Calculated properties

With B3LYP-D4/C-PCM, we obtain for the second transition state in the aqueous cleavage of the Si-N bond of Si(OH)3-NHSiH3 (a cluster model of silicon nitride) by OH⁻ (6 further explicit waters, etchant at 1 mol/L, associative path; at this point: 2 H transfers) a Si-N bond distance (bond to the leaving group) of 1.928 angstrom and a magnitude of the unstable-mode frequency of 1039 cm^-1.

Calculations on grain-boundary diffusion of H along the Σ11 (113)[1-10] symmetric tilt boundary of fcc Ag with RPBE (remark: the same calculation in r2SCAN missed its lab check) yield an Ea along [1-10], with any defect formation energy included of 0.09 eV, an Ea along [33-2], with any defect formation energy included of 0.14 eV, an activation energy difference relative to bulk diffusion, along the easiest direction of -0.05 eV and a difference between grain-boundary and bulk activation energies plus segregation energy (lowest-barrier direction) of -0.12 eV.

Calculations on the reaction WCl6* + Si* → WCl5* + SiCl* on Si-terminated tetragonal WSi2(112) precovered with 14.5 Si per nm² (1.24 nm² surface supercell) with rev-vdW-DF2 (remark: this method missed its lab check on clean surfaces' barriers; the surface itself rearranges; the search may have missed a lower arrangement of the layer) yield a coverage-induced shift of the transition-state energy from its clean-surface value, both relative to the gas phase of 0.34 eV.

With HSE06 on r2SCAN geometries, we obtain for an O atom (bonded to 2 In, 1 Ga and 1 Zn; 3.02 Å from the defect) at interstitial H (charge -1; as H on metal; nearest metals In at 1.9 Å, In at 2.2 Å, In at 2.7 Å, In at 2.8 Å and Ga at 2.9 Å) in amorphous InGaZnO_x (In/Ga/Zn molar ratio 3/2/1) (remark: such values missed their lab check; a learned potential made the glass; usually not the lowest form at this charge) a ¹⁷O NMR quadrupolar coupling parameter C_Q of 3.94 MHz.

Calculations on chd(ads) → cyclo[CH2CHCHCHCHCH](ads) + H(ads) on CH2CHCH2-precovered Ru(0001) (2.9 CH2CHCH2 per nm²) (1.02 nm² cell, chd: 1,3-cyclohexadiene) with optB88-vdW//rev-vdW-DF2 (remark: the same calculation in rev-vdW-DF2 missed its lab check on clean surfaces' barriers; any barrier to entering the layer is left out) yield a TS energy vs. gas-phase reactant of -1.28 eV.

With LDA, we obtain for Fe-substituted wurtzite GaN (4.17% cation-site substitution) (stress-free, one Ga46Fe2N48 SQS, homogeneous ferroelectric reversal along the path through the layered-hexagonal nonpolar reference) (remark: not checked against measurements) a transition-state energy for polarization switching, relative to the initial polar state of 463.8 meV per formula unit and an energy difference between the reversed and initial states at fixed dopant positions of 0.0 meV per formula unit.

With PBEsol on HSE06 geometries, we obtain for C on N's site next to Mg on Al's site in wurtzite AlN (P63mc) (charge -1, spin 1/2, about C3v symmetry, nucleus: Mg with 3 N at 2.01 to 2.02 Å and 1 C at 2.16 Å, part of the defect, 2.16 Å from the atom with the most spin) (remark: the isotropic part lacks core polarization) an isotropic HFCC of magnesium-25 of -10.4 MHz and an axial component b of the ²⁵Mg hyperfine tensor (A∥ = A_iso + 2b) of -3.46 MHz.

Calculations on the recoil ejection of N from the surface of bare cubic TaN(100) (one run with a 10.02 eV kick on the outermost N, 5-fold N-Ta bonded to the surface, 25° from the outward normal at a random open azimuth, 0.77 nm² surface cell at 0 K) with r2SCAN molecular dynamics yield an E_kin,⊥ of the N atom at 5.43 fs of 7.58 eV, an E_kin,⊥ of the N atom at 10.38 fs of 6.18 eV, an E_kin,⊥ of the N atom at 15.91 fs of 4.11 eV, an E_kin,⊥ of the N atom at 23.6 fs of 2.17 eV, an E_kin,⊥ of the N atom at 35.5 fs of 0.97 eV and an E_kin,⊥ of the N atom at 50.67 fs of 0.47 eV.

With a mean-field microkinetic model on optB88-vdW//rev-vdW-DF2 (worse than guessing on published processes), we obtain for thermal ALD of TiSi on Si-terminated TiSi(210) (axes b < c < a) from Ti(N(CH3)2)3Cp, then SiCl4, then H2 (doses: 10 Pa for 2 s then 100 Pa for 10 s then 100 Pa for 10 s, with 5 s purges) (remark: this model missed its lab check; the model has no sink for the precursor's carbon, so any that stays limits growth; some by-products' volatility is assumed; no growth of TiSi, with solid TiC favoured; that may be false, as this functional puts deposition too far uphill) a net number of Si atoms deposited per unit area per cycle at 200 °C of 0.00 atoms/nm² and a net number of Ti atoms deposited per unit area per cycle at 200 °C of 0.00 atoms/nm².

With rev-vdW-DF2, we obtain for an ordered monolayer of the sulfonic acid C10H5F17O3S (R-SO3H → RSO3* + H*, R = 1H,1H,2H,2H-perfluorodecyl, H* on a surface anion) on clean monoclinic ZrO2(-111) (3.38 molecules per square nanometre, with 3 in the computational cell) (remark: this kind of calculation missed its lab check) a z_max(molecules) − z_max(uncoated surface), excluding H atoms of 13.6 angstrom.

Calculations on an O atom (bonded to 2 In and 2 Zn; 3.42 Å from the defect) at an O vacancy (charge +2; the missing O was bonded to 1 In and 3 Zn; nearest metals Zn at 2.1 Å, Zn at 2.1 Å, In at 2.5 Å, Zn at 2.8 Å and In at 3.3 Å) in amorphous InZnO_x (In/Zn = 1/3) with HSE06 on r2SCAN geometries (remark: such values missed their lab check; a learned potential made the glass) yield a ¹⁷O NMR quadrupolar coupling parameter C_Q of 2.91 MHz.

Calculations on the reaction HCO* → CH* + O* on Al/Ru-terminated RuAl(110) with rev-vdW-DF2 (remark: not checked against measurements) yield a ΔE of reaction with adsorbates at infinite separation of -0.86 eV.

Calculations on gaseous Rh(N2) (name: (dinitrogen)rhodium) with binary-encounter-Bethe (BEB) theory on G0W0 levels//ωB97X-D3(BJ) (remark: not checked against measurements) yield a total ionization cross section at an incident electron energy of 50 eV of 10.8 Å², a total ionization cross section at an incident electron energy of 70 eV of 11.3 Å², a total ionization cross section at an incident electron energy of 100 eV of 11.1 Å², a total ionization cross section at an incident electron energy of 200 eV of 9.05 Å², a total ionization cross section at an incident electron energy of 500 eV of 5.48 Å² and a total ionization cross section at an incident electron energy of 1000 eV of 3.36 Å².

Calculations on B(Sb) in ordered AlSb0.75As0.25 (P-43m) (atomically ordered alloy) with HSE06 yield a minimum B–Al interatomic distance in charge state -1 of 2.17 angstrom, an off-center distance of the B dopant, charge state -1 of 0.02 angstrom, a minimum B–Al interatomic distance in charge state -2 of 2.10 angstrom and an off-center distance of the B dopant, charge state -2 of 0.02 angstrom.

Calculations on the reaction SiH3(g) + H* → SiH4(g) (abstraction by a radical) at a surface C atom on H/diamond(001)-(2×1) (surface cell area 1.01 nm²) with r2SCAN+rVV10 (remark: not checked against measurements) yield a pre-reaction adsorption energy, negative when bound of -0.18 eV, a reaction energy after desorption of the gaseous product, relative to the separated reactants of 0.58 eV, a reaction energy ΔE, separated reactants → adsorbed products (before desorption) of 0.35 eV and a desorption energy of the gaseous product of 0.23 eV.

Calculations on Pt(Ge) in germanium-I (at the measured lattice, charge +1, spin 1/2, about C3v symmetry, nucleus: Ge with 4 Ge at 2.44 to 2.46 Å, 4.05 Å from the atom with the most spin, mean of 3 alike) with r2SCAN on HSE06 geometries (remark: sensitive to the k-mesh) yield a spin-up minus spin-down electron count in the atom's Voronoi cell of 0.036 electrons.

Calculations on Mo on In's site next to N on O's site in bixbyite In2O3 (Ia-3) (charge +1, spin 1/2, on the In site with 6 O at a mean 2.19 Å, about C1 symmetry, nucleus: In with 6 O at 2.12 to 2.27 Å, 3.4 Å from the atom with the most spin) with HSE06 (remark: the isotropic part lacks core polarization) yield a smallest-magnitude principal value of the ¹¹⁵In hyperfine tensor of 191 MHz, a ¹¹⁵In A-tensor principal component (middle in magnitude) of 191 MHz and a principal ¹¹⁵In hyperfine coupling constant of largest magnitude of 204 MHz.

With LAK on r2SCAN geometries, we obtain for AlP (F-43m) at 6.25% Sn occupancy of the Al site (1.5×10²¹ Sn atoms per cm³) (non-SOC calculation, ordered array of neutral impurities, host at its undoped r2SCAN lattice constants) (remark: the same calculation in HSE06 missed its lab check) a m*_opt (electrons) of 0.536 mₑ and a Drude plasma frequency of 1.98 eV.

Calculations on interstitial Ru in ZrSiO4 (I41/amd) (in the lowest form on its migration path) with HSE06 (remark: a rival form or path lies close; the supercell may bias an open shell's anisotropy; not checked against measurements) yield a minimum eigenvalue of the elastic dipole tensor P(q = +1), electron chemical potential at the VBM (positive for a defect that expands the host) of 7.1 eV, an elastic dipole tensor, middle principal component, q = +1, EF at VBM, positive if the defect expands the lattice of 12.5 eV and a largest eigenvalue of the defect force-dipole tensor at charge +1, with the Fermi level at the valence band edge (positive when the defect expands the lattice) of 17.6 eV.

Calculations on the cyclo[CH(SiH3)CHCHCHCH]* → (Cp)* + SiH3* step on an Si-terminated ZrSi2(021) slab in the c < a < b setting with harmonic transition-state theory on optB88-vdW//rev-vdW-DF2 (remark: the same calculation in rev-vdW-DF2 missed its lab check on barriers) yield a log10 of the forward rate coefficient in s⁻¹ at 200 °C of 3.0, a log10 of the forward rate coefficient in s⁻¹ at 300 °C of 4.7, a log10 of the forward rate coefficient in s⁻¹ at 400 °C of 5.9, a log10(k_rev/s⁻¹) at 300 °C, per site at unit coverages of -2.0 and a log10 of the reactive sticking probability at 300 °C of -2.0.

With rev-vdW-DF2, we obtain for cyclic C(CH)CHCHCHCH adsorbed on the Rh(100) surface (remark: this method missed its lab check) an E_f (vs. CH4(g), H2(g)) of 4.59 eV.

With rev-vdW-DF2, we obtain for CH2C(O)CCHCHC(ads) → CHC(O)CCHCHC(ads) + H(ads) on the Pt(111) surface a transition-state C–H bond length for the bond being broken of 1.52 angstrom, a magnitude of the imaginary frequency at the transition state in the rigid-slab approximation of 748 cm^-1, a q_ads(TS), net Bader charge of -0.27 e and a ZPE correction to the forward barrier of -0.14 eV.

Calculations on InAlP2 (P-4m2) with Ge on 3.12% of the Al sites (3.4×10²⁰ cm⁻³) (ordered alloy, periodic array of neutral dopants, at the undoped r2SCAN lattice, no spin-orbit coupling) with LAK on r2SCAN geometries (remark: not checked against measurements; other states lie between the host-like edges) yield a theoretical doped-supercell band gap (filled to empty bands, sampled k-points) of 0.183 eV.

With harmonic transition-state theory on r2SCAN+rVV10//rev-vdW-DF2, we obtain for the reaction SiHCl3* → SiCl3* + H* on Si-terminated tetragonal MoSi2(112) precovered with 3.6 (Cp) per nm² (1.65 nm² surface supercell) (remark: the same calculation in rev-vdW-DF2 missed its lab check on clean surfaces' barriers; the barrier may be too high, as the path starts above the reactants' lowest state; the layer rearranges into a higher form than its reference, and a lower one may exist; the search may have missed a lower arrangement of the layer; the barrier may be too low, as DFT didn't follow the whole path; may be too fast, as any rise to the separated fragments isn't counted) a log10 of the forward rate coefficient in s⁻¹ at 200 °C of -7.1, a log10 of the forward rate coefficient in s⁻¹ at 300 °C of -3.7, a log10 of the forward rate coefficient in s⁻¹ at 400 °C of -1.3 and a common logarithm of the reaction probability per surface collision from the gas phase at 300 °C, layer blocking not included of -16.9.

Calculations on Ru on Cd's site in zinc-blende CdTe (F-43m) (net spin 0 μB at charge +2 and 1 μB at charge +1) with DD-r2SCAN (remark: such barriers missed their lab check, and real ones can be far lower) yield a Marcus activation energy for electron capture by the defect in charge state +2 of 1.30 eV, a classical thermal barrier for hole capture from the 1D configuration-coordinate model, starting charge state +1 of 0.00 eV and an Eb (Marcus), hole capture, q = +1 of 0.00 eV.

With TASK, we obtain for As on In's site near the interface of HfO2 on In-terminated InAs(001) (0.9 Å into the InAs from interface 2, the lower cation-terminated (001) face of InAs against HfO2, at a site bonded to 2 As + 2 O) (remark: one site in one model; the same calculation in HSE06 missed its lab check) an effective correlation energy U_eff at charge state +1 of -0.31 eV.

With r2SCAN+rVV10, we obtain for the band of the bend of NH bonded to C and Si (the lower in wavenumber of 2 such; one mode per cell) at the reacting site before the step O-H* + O-SiH2(NHtBu)* → (O)2SiH2* + tBuNH2 (earlier: SiH2(NHtBu)2 binds at O-H and loses NHtBu as tBuNH2) on InGaZnO4 (amorphous, surface OH: 6.9 nm⁻²) (1.2 nm² supercell) (remark: such values missed their lab check in r2SCAN+rVV10; one small patch, and a learned potential made the glass) a harmonic vibrational wavenumber ν̃ of 873 cm^-1.

With LAK on r2SCAN geometries, we obtain for Zn2SnO4 (P4122) with W on 6.25% of the Zn sites (1.5×10²¹ cm⁻³) (periodic array of neutral dopants, site beside 6 O, at the undoped r2SCAN lattice, site symmetry 2, no spin-orbit coupling) (remark: the same calculation in HSE06 missed its lab check) a theoretical band gap change of the undoped host at the same electron concentration in a jellium background of -0.008 eV, an increase in the absorption threshold energy on adding the same number of electrons to the undoped host in jellium of 1.353 eV, an electron optical effective mass (undoped host, same electron concentration, jellium background) of 0.465 mₑ and a bare free-carrier plasmon energy of the impurity-free host with the same number of added electrons in jellium of 2.14 eV.

Calculations on an extra Mg atom in borophosphosilicate glass with 3 B and 2 P per 14 Si (charge +2, Fermi level at the gap centre, ⟨lowest-energy site⟩ averaged over the simulation cells) with r2SCAN+rVV10 on r2SCAN geometries (remark: not checked against measurements; the glass is a bond-switching model) yield an E_sol (ref. bulk Mg) of -1.46 eV and a formation energy with μ_Mg set to the energy of an isolated Mg atom of -3.27 eV.

With CCSD(T)//ωB97X-D3(BJ), we obtain for the gas-phase ion-pair formation e⁻ + NiCl2(NHMe2) → NiCl(NHMe2)⁺ + Cl⁻ + e⁻ (remark: not checked against measurements) a 0 K thermochemical limit for the reaction of 7.47 eV.

Calculations on the gas-phase dissociative electron attachment e⁻ + MnCp(CO)2(PF3) → Mn(CO)2(PF3)⁻ + Cp with PBE0-D3(BJ)//ωB97X-D3(BJ) (remark: not checked against measurements; the double hybrid and the other functionals disagree; a ground state's spin is unsure) yield a 0 K thermochemical limit for the reaction of 2.95 eV.

With HSE06 on r2SCAN geometries, we obtain for an O atom (bonded to 1 In and 3 Zn; 2.56 Å from the defect) at an O vacancy with one H 2.8 Å away (charge -1; as H on metal; the missing O was bonded to 2 In and 1 Zn; the metals nearest to the vacant site are In at 1.8 Å, Zn at 1.9 Å, In at 2.5 Å, Zn at 2.7 Å and In at 3.6 Å) in amorphous InZnO_x (In/Zn = 5/1) (remark: such values missed their lab check; a learned potential made the glass; it may ionize in a larger cell; metals trap two of the electrons, and in HSE06 such forms are almost never as stable as charge +1) a ¹⁷O NMR quadrupolar coupling parameter C_Q of 0.91 MHz.